Computed values

| compound | symmetry | system | method | remark | result |
|---|---|---|---|---|---|
| Mn7P4 | P-6m2 | neutral Mn monovacancy (11-fold site), in the phosphorus-rich limit, using a cell of 33 atoms | hybrid DFT (HSE06) | doubtful: it includes the strain energy of another functional's geometry | formation energy E_f 0.84 eV |
| ZnCaBa | P4/nmm | - | DFT (PBEsol) | without LO-TO splitting | highest phonon wavenumber at q = 0 (without LO–TO splitting) 167 cm^-1 |
| CsAuSe2S | C2/c | (001) surface, 10.6 Å film | MS0 | - | calculated electronic band gap 2.09 eV |
| SnZn5Y6 | Immm | - | DFT (r2SCAN) | - | density of electronic states g(E) within roughly 0.4 eV on either side of the Fermi level 0.658 states/eV per atom |